Q: What does r2SCAN + SOC give for CuAu-I ordered GaInAs₂ (remark: The undoped crystal's own electrons and holes change the coefficient by 10 μV/K or more up to 10¹⁸ per cm³ at 600 K and up to 10¹⁹ at 900 K, and the second set's often at heavier doping and lower temperature too. Those values, of which some even have their sign reversed, hang on the gap, and on giving electrons and holes the same relaxation time. r2SCAN usually makes a gap too narrow. HSE06 gives these bands a gap of 0.59 eV)?
A: The carrier concentration n = p in the undoped material at room temperature is 3.9e+15 cm^-3, the carrier concentration n = p in the undoped material at 600 K is 2.2e+17 cm^-3 and the carrier concentration n = p in the undoped material at 900 K is 1.2e+18 cm^-3.

Task: estimate the r2SCAN + SOC result for CdBaGe (P6₃/mmc) (remark: The undoped crystal's own electrons and holes change the coefficient by 10 μV/K or more up to 10²⁰ per cm³ at 300 K, up to 10²⁰ at 600 K and up to 10²⁰ at 900 K, and the second set's often at heavier doping and lower temperature too. Those values, of which some even have their sign reversed, hang on the overlap, and on giving electrons and holes the same relaxation time. r2SCAN can close a real gap. HSE06 gives these bands no gap).
Answer: carrier concentration n = p in the undoped material at room temperature 1.2e+20 cm^-3, carrier concentration n = p in the undoped material at 600 K 1.5e+20 cm^-3 and carrier concentration n = p in the undoped material at 900 K 2.1e+20 cm^-3

Task: estimate the HSE06 + SOC result for zirconium disulfide (ZrS₂) (P6₃mc).
Answer: carrier concentration n = p in the undoped material at 900 K 6.5e+15 cm^-3

Task: estimate the r2SCAN + SOC result for Pd₃NaSi₂ (Imm2) (remark: The undoped crystal's own electrons and holes change the coefficient by 10 μV/K or more up to 10²¹ per cm³ at 300 K, up to 10²¹ at 600 K and up to 10²¹ at 900 K, and the second set's often at heavier doping and lower temperature too. Those values, of which some even have their sign reversed, hang on the overlap, and on giving electrons and holes the same relaxation time. HSE06 gives these bands no gap).
Answer: carrier concentration n = p in the undoped material at room temperature 1.2e+21 cm^-3, carrier concentration n = p in the undoped material at 600 K 1.3e+21 cm^-3 and carrier concentration n = p in the undoped material at 900 K 1.4e+21 cm^-3

Task: estimate the HSE06 + SOC result for B1 lead telluride.
Answer: carrier concentration n = p in the undoped material at room temperature 4.2e+16 cm^-3, carrier concentration n = p in the undoped material at 600 K 1.4e+18 cm^-3 and carrier concentration n = p in the undoped material at 900 K 7.5e+18 cm^-3

Q: What does r2SCAN + SOC give for silver thioantimonite (Ag₃SbS₃) (P2₁/c)?
A: The carrier concentration n = p in the undoped material at 900 K is 8.9e+15 cm^-3.

Task: estimate the r2SCAN + SOC result for K3Ag3As2 (R-3m).
Answer: carrier concentration n = p in the undoped material at 600 K 2.1e+14 cm^-3 and carrier concentration n = p in the undoped material at 900 K 3.3e+16 cm^-3

Q: What does r2SCAN + SOC give for Ga₇InSb₈ (F4̄3m) (remark: The undoped crystal's own electrons and holes change the coefficient by 10 μV/K or more up to 10¹⁸ per cm³ at 300 K, up to 10¹⁹ at 600 K and up to 10¹⁹ at 900 K, and the second set's often at heavier doping and lower temperature too. Those values, of which some even have their sign reversed, hang on the gap, and on giving electrons and holes the same relaxation time. r2SCAN usually makes a gap too narrow. HSE06 gives these bands a gap of 0.42 eV)?
A: The carrier concentration n = p in the undoped material at room temperature is 1.4e+17 cm^-3, the carrier concentration n = p in the undoped material at 600 K is 1.1e+18 cm^-3 and the carrier concentration n = p in the undoped material at 900 K is 4.8e+18 cm^-3.